First-principles data

According to r2SCAN, TiV2O7 (space group Pa-3, cubic) has an E_f of -2.75 eV/atom.

According to r2SCAN, SiOS3 (space group P31, trigonal) has an E_f of -1.03 eV/atom.

At the r²SCAN+rVV10 level, Y3Zr7Pt7Au3Pb7Sn3 (space group R3m, rhombohedral) shows an E_f of -0.87 eV/atom.

At the r2SCAN level, CaN9 (space group I422, tetragonal) shows an E_f of -0.16 eV/atom.